silver niobium oxide (AgNbO3) (space group No. 148)
functional: HSE06+BSE
Eb (lowest direct exciton): 0.618 eV
energy of the lowest optically active exciton: 3.305 eV
refractive index n at 589 nm with electron-hole interaction: 2.357

Mn1 Se8 Ti4 (space group No. 12)
functional: r2SCAN
magnetization M: 0.26 μB per atom

Cs1 F6 Ge1 Li1 (space group No. 149)
functional: PET-MAD-S 1.6 (machine-learned potential)
volume: 16.6 Å³ per atom

TaZrAl4 (space group F-43m)
functional: MGGAC
D(E) averaged from about 0.2 eV below to about 0.2 eV above EF: 0.417 states/eV per atom

Ag1 Co8 (space group No. 139)
functional: PBEsol+DMFT
computed E_gap: 0.00 eV

Fe1 Mn2 Ni1 O6 (space group No. 146), in the FeNiTi2O6 lattice
functional: SCAN
magnetization M: 1.20 μB per atom

Bi1 Mn1 O4 (space group No. 141), all spins aligned parallel
functional: PBEsol
volume: 13.9 Å³ per atom

Au3 F7 Ru1 (space group No. 44)
functional: TASK
magnetization M: 0.23 μB per atom

Al4 Co5 Sn1 (space group No. 123)
functional: PBEsol
lowest optical-branch frequency at the BZ center (negative for an imaginary mode): 79.11 1/cm

C3HClTe3 (space group No. 14), pressure: 4 GPa
functional: HSE06+D3(BJ)
computed E_gap: 1.01 eV

C1 In1 N1 Nb1 (space group No. 187)
functional: PET-MAD-S 1.6 (machine-learned potential)
bulk elastic modulus: 230 GPa

As2 La4 S1 Se2 (space group No. 12), uniaxially strained by +2% along [010]
functional: PBEsol
D(E) averaged from about 0.2 eV below to about 0.2 eV above EF: 0.373 states/eV per atom
strain energy Es: 2.209 meV atom⁻¹
uniaxial stress (tension positive): 1.332 GPa

CdF2 (space group Pnma)
functional: RS-DDH
computed E_gap: 6.50 eV
observed: CdF2 (cubic fluorite, Fm-3m): band gap 8.0 eV

MnPt9Au2 (space group P4/mmm)
functional: PBEsol
calculated density: 20.15 g/cc
mean nearest-neighbour (NN) spacing: 2.744 Å
lattice parameter a: 3.918 Å
length of lattice vector c: 11.84 Å
mean distance d_avg of the 12 nearest atoms from the Pt site: 2.777 Å

Au1 O2 Pt1 (space group No. 10)
functional: PBEsol
bulk elastic modulus: 85 GPa

NaBiSn2O6 (space group Cmm2)
functional: MACE-MPA-0 (machine-learned potential)
remark: doubtful; without LO-TO splitting
highest-frequency Γ mode without LO–TO splitting: 712 1/cm